Within LAK on r2SCAN geometries, an O atom (bonded to 1 Ga and 2 Zn; 2.66 Å from the defect) at an O vacancy holding one H (charge +1; as H on metal; the missing O was bonded to 1 In and 3 Zn; nearest metals Zn at 1.9 Å, In at 1.9 Å, Zn at 2.0 Å, Zn at 3.1 Å and Zn at 3.2 Å) in amorphous InGaZnO4 of low density (4.75 g/cm³) (remark: such values missed their lab check; a learned potential made the glass) is found to have a C_Q(¹⁷O) of 4.90 MHz.